DFT results

Formula & Space group & Case & Theory & Remark & Longest distance from O to its first shell of neighbours [Å] \\
\hline
W$_{10}$O$_{29}$ & P2/m, No. 10 & strained +2.4% in shear between [001] and [010] & r2SCAN & doubtful: the result may have an error that comes from the set-up or the analysis & 2.231 \\